{"formula": "gas-phase dissociative ionization e⁻ + SnMe3(NCO) → SnMe3⁺ + NCO + 2 e⁻", "xc": "r2SCAN-D4//ωB97X-D3(BJ)", "remark": "not checked against measurements", "thermochemical threshold energy at 0 K [eV]": 10.42}
{"formula": "reaction CF3CHF(g) + e⁻ → CF3CF⁺(g) + H⁻(g) + e⁻", "case": "parent molecule: 1,2,2,2-tetrafluoroethyl radical", "xc": "r2SCAN-D4//ωB97X-D3(BJ)", "remark": "not checked against measurements", "thermochemical threshold energy at 0 K [eV]": 13.73}
{"formula": "gas-phase dipolar dissociation e⁻ + Ni(OH) → Ni⁺ + OH⁻ + e⁻", "xc": "CCSD(T)//ωB97X-D3(BJ)", "remark": "not checked against measurements; spin-contaminated", "thermochemical threshold energy at 0 K [eV]": 9.26}
{"formula": "neutral loss of SH on electron ionization of gaseous Al(SH)2 (products: Al(SH)⁺ + SH + 2 e⁻)", "xc": "PBE0-D3(BJ)//ωB97X-D3(BJ)", "remark": "not checked against measurements", "thermochemical threshold energy at 0 K [eV]": 10.86}
{"formula": "the gas-phase dissociative electron attachment e⁻ + SiF(NH2)3 → SiF(NH2)2 + NH2⁻", "xc": "ωB97M-V//ωB97X-D3(BJ)", "remark": "not checked against measurements", "thermochemical threshold energy at 0 K [eV]": 4.30}
{"formula": "the gas-phase dissociative ionization e⁻ + SnMe(NH2)3 → Sn(NH2)3⁺ + CH3 + 2 e⁻", "xc": "B2GP-PLYP-D3(BJ)//ωB97X-D3(BJ)", "remark": "not checked against measurements; a structure keeps a stray imaginary mode", "thermochemical threshold energy at 0 K [eV]": 9.31}
{"formula": "gas-phase ion-pair formation e⁻ + InMe2(PH3) → InMe(PH3)⁺ + CH3⁻ + e⁻", "xc": "CCSD(T)//ωB97X-D3(BJ)", "remark": "not checked against measurements", "thermochemical threshold energy at 0 K [eV]": 7.98}
{"formula": "gas-phase dissociative ionization e⁻ + Mo(O)MeCl → MoOCl⁺ + CH3 + 2 e⁻", "xc": "B2GP-PLYP-D3(BJ)//ωB97X-D3(BJ)", "remark": "not checked against measurements", "thermochemical threshold energy at 0 K [eV]": 11.01}